1. amorphous Ga-Zn oxide (Ga:Zn = 5:1), O atom (of those within 4 Å) whose 1s level changes most at an O vacancy (charge 0): r²SCAN ΔSCF (remark: not checked against measurements; a learned potential made the glass; some sites include a lasting rearrangement of the glass) O 1s core-level shift (CLS) averaged over the 7 sites with 3 Ga as bonded neighbours and referenced to the mean O binding energy in the defect-free film -0.22 eV, O 1s core-level binding energy shift relative to the O average in the defect-free film, averaged over the 3 sites bonded to 3 Ga and 1 Zn -0.05 eV
2. amorphous InZnO_x (In/Zn = 1/2), O atom (neighbours Zn at 1.97 Å (which has 4 O), Zn at 1.98 Å (4 O), Zn at 1.99 Å (5 O), In at 2.20 Å (5 O); 2.56 Å from the defect) at interstitial H (charge -1; as H on metal; nearest metals Zn at 1.8 Å, In at 1.9 Å, In at 2.3 Å, Zn at 2.8 Å and Zn at 3.2 Å): r²SCAN ΔSCF (remark: not checked against measurements; a learned potential made the glass; usually not the lowest form at this charge; includes a lasting rearrangement of the glass; without the cell's charged background, about 0.2 eV higher per unit of positive charge) O 1s binding energy relative to the average for oxygen in the defect-free film 0.03 eV
3. HfO2/SiO2 gate stack on Si(110), O atom (bonded to 1 Si at 1.63 Å and 1 Hf at 1.91 Å with an angle of 163°; 5.1 Å from the defect's centre; at the SiO2/HfO2 interface nearest the channel's lower face) at interstitial H (charge -1; 0.6 Å into the amorphous SiO2 from the SiO2/HfO2 interface nearest the channel's lower face) in a stack: r²SCAN ΔSCF on HSE06 geometries (remark: atoms' shifts narrowly missed their lab check; one small model of the interface) O 1s binding energy shift with respect to the average peak position within the amorphous SiO2 on top of the channel without the defect -0.82 eV
4. beta-gallium oxide, Zr–H defect pair (Zr_Ga–H_i), charge 0, on the Ga site with 6 O at 1.94 to 2.07 Å, atom: O with 3 Ga at 1.87 to 1.88 Å, 2.3 Å from the defect: r²SCAN ΔSCF (remark: such values missed their lab check) oxygen 1s core-electron binding energy minus its value at the same site in the defect-free lattice -0.44 eV, O 1s core-level shift with respect to the site-averaged pristine bulk value -0.32 eV, O 1s initial-state CLS vs. the equivalent site in defect-free bulk -0.28 eV, final-state contribution to the O 1s core-level shift relative to the same site in the perfect crystal -0.16 eV
5. a-In–Ga–Zn–O with cation ratio In:Ga:Zn = 2:3:1, O atom (of a hydroxyl; neighbours Ga at 2.02 Å (which has 5 O), Ga at 2.04 Å (6 O), Ga at 2.23 Å (5 O); H at 0.969 Å; 0.97 Å from the defect) at interstitial H (charge -1; as a hydroxyl; nearest metals Ga at 2.4 Å, Ga at 2.5 Å, In at 2.6 Å, Ga at 2.7 Å and In at 2.9 Å): LAK ΔSCF on r²SCAN geometries (remark: a learned potential made the glass; it may ionize in a larger cell; metals trap two of the electrons, and in HSE06 such forms are almost never as stable as charge +1; without the cell's charged background, about 0.2 eV higher per unit of positive charge) O 1s binding energy relative to the average for oxygen in the defect-free film 1.46 eV
6. amorphous HfO2 on monolayer WSe2, O atom (bonded to 3 Hf at 2.07 to 2.19 Å; 4.1 Å from the defect's centre; 3.0 Å into the amorphous HfO2 from the interface) at an O vacancy (charge +2; 1.5 Å into the amorphous HfO2 from the interface) in a stack: PBEsol ΔSCF on HSE06+D3(BJ) geometries (remark: atoms' shifts narrowly missed their lab check; one small model of the interface; includes a wider rearrangement of the stack) E_B(O 1s, with defect) − E_B(O 1s, same atom without defect) 0.65 eV, O 1s binding-energy shift excluding final-state screening, vs. the same atom with no defect 0.49 eV, final-state contribution to the O 1s core-level shift relative to the same atom without the defect 0.16 eV
7. amorphous InZnO_x (In/Zn = 1/1), O atom (neighbours Zn at 1.92 Å (which has 4 O), In at 2.16 Å (6 O), In at 2.26 Å (5 O), In at 2.28 Å (6 O)), quenched, defect-free, sample ID 7: r²SCAN ΔSCF (remark: not checked against measurements; a learned potential made the glass) O 1s binding energy relative to the average for oxygen in the defect-free film -0.11 eV
8. Si4O5N2 on Si(001), O atom (bonded to 2 Si at 1.61 to 1.65 Å with an angle of 153°; 2.4 Å from the defect's centre; 0.3 Å into the amorphous Si4O5N2 from the interface) at interstitial H (charge -1; 1.0 Å into the Si from the interface) in a stack: r²SCAN ΔSCF on HSE06 geometries (remark: atoms' shifts narrowly missed their lab check; one small model of the interface; a bond of the stack has broken) O 1s XPS peak shift toward higher binding energy from the average position inside the amorphous Si4O5N2 before the defect is introduced -1.25 eV
9. pristine MgO (100) facet, O atom (bonded to C; O-C 1.15 Å) of intact adsorbed Mo(CO)6, areal coverage of 0.71 per square nanometer: HSE06 ΔSCF on r²SCAN+rVV10 geometries (remark: not checked against measurements; a bond of the surface opens) shift in O 1s binding energy from O bonded to C in gaseous hexacarbonylmolybdenum -2.50 eV
10. a-SiO2 on a-InGaZnO4 (model 2), O atom (bonded to 2 Si at 1.62 to 1.64 Å and 1 In at 2.48 Å; 5.0 Å from the defect's centre; 0.5 Å into the amorphous SiO2 from the interface) at an O vacancy (charge 0; 2.9 Å into the amorphous SiO2 from the interface) in a stack: HSE06 ΔSCF (remark: atoms' shifts narrowly missed their lab check; one small model of the interface; includes a wider rearrangement of the stack; atoms move off their sites; the carrier is trapped on other atoms nearby; includes this model's interface dipole; not converged with the cell's size) O 1s XPS peak shift toward higher binding energy from the average position inside the amorphous InGaZnO4 before the defect is introduced 2.09 eV
11. amorphous Al2O3 capacitor with Mo(110) electrodes and 6.2 excess O atoms per nm², O atom (bonded to 3 Al at 1.76 to 1.83 Å; 2.5 Å from the defect's centre; 3.3 Å into the amorphous Al2O3 from the electrode's outer plane) at an O vacancy (3.7 Å into the amorphous Al2O3 from the electrode's outer plane) in a stack: LAK ΔSCF on r²SCAN geometries (remark: atoms' shifts narrowly missed their lab check; one small model of the interface; the stack has a lower, rebuilt form; the shift's zero is unsure by a few tenths of an eV) O 1s binding energy shift with respect to the average in defect-free amorphous Al2O3 at 3–5.5 Å from the metal 0.17 eV
12. SiO2 film on (11-20)-oriented 4H-SiC, O atom (bonded to 3 Si at 1.84 to 1.86 Å; 0.3 Å from the defect's centre; 2.5 Å into the 4H-SiC from the interface) at a C vacancy (charge +2; 2.2 Å into the 4H-SiC from the interface) in a stack: PBEsol ΔSCF on HSE06 geometries (remark: atoms' shifts narrowly missed their lab check; one small model of the interface; atoms move off their sites) E_B(O 1s, with defect) − E_B(O 1s, same atom without defect) 2.13 eV, O 1s binding-energy shift excluding final-state screening, vs. the same atom with no defect 3.09 eV, final-state contribution to the O 1s core-level shift relative to the same atom without the defect -0.96 eV
13. a-In–Ga–Zn–O with cation ratio In:Ga:Zn = 3:2:1, O atom (neighbours Ga at 1.89 Å (which has 4 O), In at 2.25 Å (5 O), In at 2.35 Å (6 O), In at 2.36 Å (5 O); 2.48 Å from the defect) at an O vacancy holding one H (charge +1; as H on metal; the missing O was bonded to 4 In; nearest metals In at 2.0 Å, In at 2.2 Å, In at 2.2 Å, In at 2.3 Å and Ga at 3.3 Å): HSE06 ΔSCF on r²SCAN geometries (remark: not checked against measurements; a learned potential made the glass; without the cell's charged background, about 0.2 eV higher per unit of positive charge) O 1s binding energy relative to the average for oxygen in the defect-free film -0.11 eV
14. amorphous In-Ga-Zn oxide (In:Ga:Zn = 4:1:1), O atom (neighbours In at 2.10 Å (which has 6 O), In at 2.13 Å (6 O), In at 2.18 Å (5 O), In at 2.39 Å (4 O); 3.07 Å from the defect) at an O vacancy (charge 0; the missing O was bonded to 4 In; nearest metals In at 1.9 Å, In at 2.2 Å, In at 2.3 Å, In at 2.7 Å and In at 3.9 Å): r²SCAN ΔSCF (remark: not checked against measurements; a learned potential made the glass) O 1s binding energy relative to the average for oxygen in the defect-free film -0.47 eV
15. amorphous In-Ga-Zn oxide (In:Ga:Zn = 5:1:6), O atom (of a hydroxyl; neighbours Zn at 1.99 Å (which has 5 O), Zn at 2.05 Å (4 O); H at 0.969 Å; 0.97 Å from the defect) at interstitial H (charge -1; as a hydroxyl; nearest metals Zn at 2.3 Å, Zn at 2.4 Å, Zn at 2.5 Å, In at 2.5 Å and Zn at 2.8 Å): LAK ΔSCF on r²SCAN geometries (remark: a learned potential made the glass; it may ionize in a larger cell; metals trap two of the electrons, and in HSE06 such forms are almost never as stable as charge +1; without the cell's charged background, about 0.2 eV higher per unit of positive charge) O 1s binding energy relative to the average for oxygen in the defect-free film 0.57 eV
16. non-crystalline InGaZnO4 formed by cooling at 270 kelvin per picosecond, O atom (of a hydroxyl; neighbours Zn at 1.94 Å (which has 4 O), Zn at 2.03 Å (4 O), In at 2.49 Å (4 O); H at 0.979 Å; 0.98 Å from the defect) at interstitial H (charge -1; as a hydroxyl; nearest metals Zn at 2.3 Å, Zn at 2.4 Å, In at 3.0 Å, Ga at 3.0 Å and In at 3.0 Å): r²SCAN ΔSCF (remark: a learned potential made the glass; metals trap two of the electrons, and in HSE06 such forms are almost never as stable as charge +1; without the cell's charged background, about 0.2 eV higher per unit of positive charge) O 1s binding energy relative to the average for oxygen in the defect-free film 1.57 eV
17. HfZrO4 [Pc], Sc on Hf's site next to Ta on Hf's site, polar orthorhombic phase, Hf and Zr in alternate (001) planes, charge 0, atom: O with 1 Ta at 2.00 Å, 2 Zr at 2.12 to 2.25 Å and 1 Sc at 2.42 Å, 2.0 Å from the defect: HSE06 ΔSCF on r²SCAN geometries (remark: such values missed their lab check) oxygen 1s core-electron binding energy minus its value at the same site in the defect-free lattice 0.14 eV, O 1s core-level shift with respect to the site-averaged pristine bulk value 0.38 eV
18. amorphous InZnO_x (In/Zn = 1/3), O atom (of a hydroxyl; neighbours Zn at 2.06 Å (which has 4 O), Zn at 2.07 Å (4 O), Zn at 2.12 Å (4 O); H at 0.972 Å; 0.97 Å from the defect) at interstitial H (charge +1; as a hydroxyl; nearest metals Zn at 2.3 Å, Zn at 2.4 Å, Zn at 2.5 Å, Zn at 2.8 Å and In at 3.3 Å): HSE06 ΔSCF on r²SCAN geometries (remark: a learned potential made the glass; includes a lasting rearrangement of the glass; without the cell's charged background, about 0.2 eV higher per unit of positive charge) O 1s binding energy relative to the average for oxygen in the defect-free film 1.41 eV
19. amorphous SiO2 layer on beta-Ga2O3(001), O atom (bonded to 2 Si at 1.62 to 1.63 Å with an angle of 130°; 6.2 Å into the amorphous SiO2 from the interface) in a stack: HSE06 ΔSCF (remark: atoms' shifts narrowly missed their lab check; one small model of the interface; includes this model's interface dipole) E_B(O 1s) − mean E_B(O 1s, β-Ga2O3 interior) 0.81 eV
20. amorphous SiO2 capped with amorphous Al2O3, O atom (bonded to 3 Al at 1.71 to 1.87 Å; 1.8 Å from the defect's centre; 1.5 Å into the amorphous Al2O3 from the interface) at an O vacancy with added 2 H (charge 0; 2.2 Å into the amorphous Al2O3 from the interface) in a stack: r²SCAN ΔSCF on HSE06 geometries (remark: atoms' shifts narrowly missed their lab check; one small model of the interface) O 1s XPS peak shift toward higher binding energy from the average position inside the amorphous Al2O3 before the defect is introduced -0.21 eV
21. (100)-oriented orthorhombic Hf0.5Zr0.5O2 on amorphous SiO2, O atom (bonded to 1 Zr at 1.93 Å and 1 Hf at 1.94 Å with an angle of 126°; 2.5 Å from the defect's centre; 0.5 Å into the orthorhombic Hf0.5Zr0.5O2 from the interface) at an O vacancy (charge 0; 3.0 Å into the orthorhombic Hf0.5Zr0.5O2 from the interface) in a stack: PBEsol ΔSCF on HSE06 geometries (remark: atoms' shifts narrowly missed their lab check; one small model of the interface; the alloy is an ordered stand-in) E_B(O 1s, with defect) − E_B(O 1s, same atom without defect) -0.05 eV, O 1s binding-energy shift excluding final-state screening, vs. the same atom with no defect 0.07 eV, final-state contribution to the O 1s core-level shift relative to the same atom without the defect -0.12 eV
22. amorphous InGaO_x (In/Ga = 1/1), O atom (neighbours Ga at 1.90 Å (which has 3 O), In at 2.10 Å (6 O), In at 2.17 Å (6 O); 2.13 Å from the defect) at an O vacancy (charge 0; the missing O was bonded to 1 In and 2 Ga; nearest metals Ga at 1.5 Å, Ga at 1.7 Å, In at 2.3 Å, In at 3.5 Å and In at 3.6 Å): HSE06 ΔSCF on r²SCAN geometries (remark: not checked against measurements; a learned potential made the glass) O 1s binding energy relative to the average for oxygen in the defect-free film -0.79 eV
23. amorphous InZnO_x (In/Zn = 2/1), O atom (neighbours In at 2.12 Å (which has 5 O), In at 2.13 Å (5 O), In at 2.18 Å (5 O)), quenched, defect-free, sample ID 5: LAK ΔSCF on r²SCAN geometries (remark: not checked against measurements; a learned potential made the glass) O 1s binding energy relative to the average for oxygen in the defect-free film 0.24 eV
24. a-In–Ga–Zn–O with cation ratio In:Ga:Zn = 2:1:1, hydroxyl's O at interstitial H (charge -1; with two electrons trapped on metals): LAK ΔSCF on r²SCAN geometries (remark: a learned potential made the glass; without the cell's charged background, about 0.2 eV higher per unit of positive charge; most sites may ionize in a larger cell; some sites aren't minima in HSE06; most sites include a lasting rearrangement of the glass; most sites are probably less stable than at charge +1) O 1s XPS binding-energy shift from the element's average in the defect-free film (mean over the 4 sites with a bonding environment of 1 In, 1 Ga and 1 Zn) 1.93 eV, O 1s core-level binding energy shift relative to the O average in the defect-free film, averaged over the 4 sites bonded to 1 In and 2 Zn 0.79 eV